Calculations on ordered Ge1.5Si1.5N4 [R3, rhombohedral] with DFT (PBE) (remark: doubtful) yield a hole mass (harmonic mean over directions) of 1.528 m_e.
Calculations on HgZn3SeSTe2 [Cm] with DFT-LDA yield a hole mass (harmonic mean over directions) of 0.125 m_e.
With RPBE, we obtain for Al5InAs6 [P31m, trigonal] a hole mass (harmonic mean over directions) of 0.230 m_e.
With DFT-LDA, we obtain for GaAl3P3As [R3m, rhombohedral] (uniaxial strain ∥ [0001]: +2%) a hole mass (harmonic mean over directions) of 0.285 m_e.